First-principles data

Formula	Symmetry	Method	Result	experiment
Hf-Ti-Mo-Cu compound HfTiMoCu	P4mm	r²SCAN	density 9.816 g cm⁻³; mean nearest-neighbour distance 2.739 Å; a-axis lattice constant 3.252 Å; c lattice constant 6.171 Å; mean Cu-site bond distance (CN = 14) 2.962 Å	-
Ta4C2Se2TeS	Cm	r2SCAN+D3(BJ)	density 10.04 g cm⁻³; mean nearest-neighbour distance 2.386 Å; a-axis lattice constant 19.32 Å; lattice constant b 3.320 Å; c lattice constant 5.755 Å; ∠(a, c) of the conventional cell 107.2 °	-
ZrSeS4	P2/m	r2SCAN+D3(BJ)	density 3.729 g cm⁻³; mean nearest-neighbour distance 2.517 Å; a-axis lattice constant 5.796 Å; lattice constant b 3.621 Å; c lattice constant 6.332 Å; ∠(a, c) of the conventional cell 90.11 °	-
Cd2SnSiSb4	I-4	r²SCAN	density 5.465 g cm⁻³; mean nearest-neighbour distance 2.685 Å; a-axis lattice constant 6.453 Å; c lattice constant 12.53 Å; mean Sb-site bond distance (CN = 4) 2.771 Å	-
NaSbSe2	R3m	r²SCAN	density 4.792 g cm⁻³; mean nearest-neighbour distance 2.926 Å; a-axis lattice constant 4.084 Å; c lattice constant 21.79 Å; mean Sb-site bond distance (CN = 6) 2.889 Å	NaSbSe2 (β, NaCl type, high-temperature modification, Fm-3m): density = 4.73 g/cm³ (X-ray density)
CdZnGe2Sb4	I-4	r²SCAN	density 5.604 g cm⁻³; mean nearest-neighbour distance 2.674 Å; a-axis lattice constant 6.252 Å; c lattice constant 12.28 Å; mean Ge-site bond distance (CN = 4) 2.664 Å	-
WReS4 (tungsten rhenium sulfide)	P-6m2	r2SCAN+D3(BJ)	density 7.686 g cm⁻³; mean nearest-neighbour distance 2.395 Å; a-axis lattice constant 3.196 Å; c lattice constant 12.17 Å; mean Re-site bond distance (CN = 6) 2.378 Å	-
ZrTaW2Si2 (zirconium tantalum tungsten silicide)	Fmm2	r²SCAN	density 12.21 g cm⁻³; mean nearest-neighbour distance 2.590 Å; a-axis lattice constant 5.082 Å; lattice constant b 8.770 Å; c lattice constant 8.496 Å; mean Zr-site bond distance (CN = 15) 3.004 Å	-
In3Al3Sb5As	P3m1	r²SCAN	density 4.933 g cm⁻³; mean nearest-neighbour distance 2.675 Å; a-axis lattice constant 4.434 Å; c lattice constant 21.93 Å; mean Sb-site bond distance (CN = 4) 2.742 Å	-
Na6S2Se	I4/mmm	PBEsol	density 2.166 g cm⁻³; mean nearest-neighbour distance 2.844 Å; a-axis lattice constant 4.663 Å; c lattice constant 19.82 Å; avg. 1NN shell distance (Na site) 3.084 Å	-
Ti-W-Ru compound Ti4WRu3	I4/mmm	r²SCAN	density 9.545 g cm⁻³; mean nearest-neighbour distance 2.671 Å; a-axis lattice constant 4.362 Å; c lattice constant 12.41 Å; mean Ti-site bond distance (CN = 8) 2.676 Å	-
HfGeTe	P4/nmm	PBEsol	density 10.11 g cm⁻³; mean nearest-neighbour distance 2.828 Å; a-axis lattice constant 3.838 Å; c lattice constant 8.444 Å; mean Hf-site bond distance (CN = 9) 2.915 Å	density = 9.88 g/cm³ (tetragonal, X-ray density), a = 3.87, c = 8.5 Å (tetragonal)